According to TPSSh, AgInSeTe (I212121) has a calculated smallest direct gap of 0.758 eV.

At the r2SCAN meta-GGA level, Al4NPAs2 (P-42m) (-2% biaxial strain in the (001) plane) (remark: without LO-TO splitting) shows an ω_max(Γ) of 526 cm-1.

At the AM05 level, Ir2CaAs2 (I4/mmm) shows a formation energy from the elements of -0.5 eV atom⁻¹.

At the vdW-DF2 level, hexagonal close-packed Al (+1.6% uniaxial strain along [0001], other dimensions held) shows a frequency of the lowest Γ-point optical mode (negative values denote imaginary frequencies) of 108.3 cm-1.

At the PET-OMat-S (machine-learned potential) level, Hg4SSe2Te (P-4m2) (remark: without LO-TO splitting) shows an ω_max(Γ) of 201 cm-1.

According to TASK, GaAlSb2 (P3m1) (-1% uniaxial strain along [0001]) has a calculated smallest direct gap of 0.838 eV.

At the r2SCAN meta-GGA level, Nb2VMn3 (P4/mmm) shows a D(E) averaged from about 0.2 eV below to about 0.2 eV above EF of 0.296 states/eV per atom.

According to rVV10, C3IN (P2_1/m) (at 3 GPa) has a frequency of the lowest Γ-point optical mode (negative values denote imaginary frequencies) of 52.31 cm-1.